When an O atom (bonded to 1 In, 1 Ga and 2 Zn; 3.43 Å from the defect) at interstitial H (charge -1; as H on metal; nearest metals Ga at 1.6 Å, In at 2.1 Å, In at 2.7 Å, Zn at 3.3 Å and In at 3.4 Å) in InGaZnO4 in the amorphous phase is calculated with LAK on r2SCAN geometries (remark: such values missed their lab check; a learned potential made the glass; usually not the lowest form at this charge), the C_Q (e²qQ/h) of ¹⁷O is -3.14 MHz.
When the ligand transfer F* + HI → I* + HF, which hands I to a top Ga atom (originally bonded to 3 F and 2 O) on fluorinated β-Ga2O3(010), with 11.6 F per nm² (1.37 nm² cell) is calculated with HSE06-D3(BJ)//r2SCAN+rVV10 (remark: not checked against measurements; the ligand ends on another atom; the surface is metastable, as it has a lower form), the ΔE_rxn (separated reactants → separated products) is -0.77 eV and the E_des of the gaseous product is 0.59 eV.
When CH3CCC(CH3)O adsorbed on Al-terminated RuAl(100) is calculated with r2SCAN+rVV10//rev-vdW-DF2 (remark: the same calculation in rev-vdW-DF2 missed its lab check), the E_ad (negative = bound) is -2.92 eV and the ΔE_f (vs. CH4(g), H2O(g), H2(g)) is 5.38 eV.
We ran a collision-limit estimate on CCSD(T)//PBE0-D3(BJ) on the gas-phase reaction SbH2(iBu) → SbH2 + iBu (remark: not checked against measurements) and found that its common logarithm of an upper bound on the high-pressure-limit rate constant in s⁻¹ at 200 °C is -6.5, its common logarithm of an upper bound on the high-pressure-limit rate constant in s⁻¹ at 300 °C is -2.1 and its common logarithm of an upper bound on the high-pressure-limit rate constant in s⁻¹ at 400 °C is 1.0.
When the gas-phase dissociative electron attachment e⁻ + MoO2MeCl → MoO2Me + Cl⁻ is calculated with ωB97M-V//ωB97X-D3(BJ) (remark: not checked against measurements), the 0 K thermochemical threshold energy is 0.87 eV.
We ran scalar-relativistic r2SCAN on a free pair of neutral rhodium and lanthanum atoms (lowest electronic state found, the interaction energy over the bare nuclei's repulsion) (remark: not checked against measurements) and found that its screening function χ at an internuclear separation of 0.35 Å is 0.0877, its screening function χ at an internuclear separation of 0.4 Å is 0.0695, its screening function χ at an internuclear separation of 0.45 Å is 0.0563, its screening function χ at an internuclear separation of 0.5 Å is 0.0461, its screening function χ at an internuclear separation of 0.6 Å is 0.0309 and its screening function χ at an internuclear separation of 0.7 Å is 0.0208.
We ran DD-PBE0 on HSE06 geometries on the F-N pair (F_i–N_O) in m-HfO2 (charge -1, spin 1/2, on the O site with 3 Hf at a mean 2.08 Å, about C1 symmetry, nucleus: Hf with 7 O at 2.05 to 2.31 Å and 1 F at 2.20 Å, 4.19 Å from the atom with the most spin) (remark: this charge is never the stable one; the isotropic part lacks core polarization) and found that its isotropic hyperfine coupling constant of ¹⁷⁷Hf is 5.29 MHz and its axial hyperfine constant b of hafnium-177 with A∥ = a + 2b is 0.79 MHz.
We ran scalar-relativistic r2SCAN on a free pair of neutral sodium and sulfur atoms (lowest electronic state found, positive if the S end is positive) and found that its net electric dipole at a pair distance of 0.4 Å is -0.42 D, its net electric dipole at a pair distance of 0.45 Å is -0.90 D, its net electric dipole at a pair distance of 0.5 Å is -1.18 D, its net electric dipole at a pair distance of 0.6 Å is -1.76 D, its net electric dipole at a pair distance of 0.7 Å is -2.20 D and its net electric dipole at a pair distance of 0.8 Å is -2.35 D.
We ran r2SCAN+rVV10//rev-vdW-DF2 on TiCpCl3 adsorbed on Al-terminated Al3Ti(110) (remark: the same calculation in rev-vdW-DF2 missed its lab check on binding energies; may include the slab's own magnetism) and found that its ΔG_ads (harmonic approximation, 200 °C, 10 Pa) is 0.17 eV, its ΔG_ads (harmonic approximation, 300 °C, 10 Pa) is 0.42 eV and its ΔG_ads (harmonic approximation, 400 °C, 10 Pa) is 0.67 eV.
When the elementary step CH2OH* + * → CH2* + OH* on Mo(111) is calculated with RPBE//rev-vdW-DF2, the E_a from the adsorbed reactant is 0.35 eV.
When the reaction Ca(CH3)* + F* → Ca vacancy + CaF(CH3)(g) at a top Ca atom (originally bonded to 7 F) on (111) CaF2 (1.52 nm² cell) is calculated with RPBE//r2SCAN+rVV10 (remark: not checked against measurements), the ΔE_des of the etch product is 4.18 eV.
When NO* on N/Ti-terminated TiN(100) is calculated with RPBE//rev-vdW-DF2 (remark: the same calculation in rev-vdW-DF2 missed its lab check), the E_ad (negative = bound) is -1.25 eV and the ΔE_f (vs. NH3(g), H2O(g), H2(g)) is 2.84 eV.
When polar orthorhombic (Pca21) HfO2 with La on 6.25% of the cation sites, Si on 3.12% of the cation sites and compensating vacancies on 1.56% of the O sites (stress-free, one quasi-random Hf29La2SiO63 cell, single domain, axis 1 the long one and 3 along the polarization as counted from fluorite) is calculated with r2SCAN+rVV10 (remark: not checked against measurements; a more distorted form of the stress-free polar phase is lower), the piezo coefficient d33 is -2.0 pm/V, the piezo coefficient d31 is -2.3 pm/V, the piezo coefficient d32 is -1.6 pm/V, the piezo coefficient d15 is -1.3 pm/V, the piezo coefficient d24 is 8.6 pm/V and the effective thin-film piezoelectric constant d33,f, clamped in plane, along c is -3.29 pm/V.
We ran RPBE on [1-210](20-25) STGB of hcp Re (remark: the same calculation in r2SCAN missed its lab check; a lower structure may exist) and found that its grain boundary energy per unit area is 1.198 J m-2.
We ran scalar-relativistic LDA on a free pair of neutral fluorine and bismuth atoms (lowest electronic state found, classical scattering by the repulsive part of the potential, by centre-of-mass energy) (remark: not checked against measurements) and found that its σ_MT(E = 100 eV) is 3.50 Å², its σ_MT(E = 300 eV) is 2.15 Å², its σ_MT(E = 1000 eV) is 1.10 Å² and its σ_MT(E = 3000 eV) is 0.540 Å².
When the reaction Si-CH3 + H2O → Si-OH + CH4 of one molecule with one Si-CH3 bond in amorphous hydrogenated silicon carbonitride (a-SiCN:H) containing 39 at.% hydrogen (Si36N22C28H54 model) (at one 1.86 Å bond picked as typical, with the attacked Si bonded to 2 N and 2 C, and the leaving C to 3 H and 1 Si at angles of 110°, 110° and 113° to the bond) is calculated with r2SCAN+rVV10 (remark: the glass is a bond-switching model), the calculated E_g(Γ) before the molecule arrives is 4.08 eV, the calculated band gap E_g of the simulation cell (Γ point, pre-reactive complex) is 4.09 eV, the calculated supercell bandgap at the Γ point in the transition state is 4.13 eV and the calculated supercell band gap at Γ in the product state is 4.08 eV.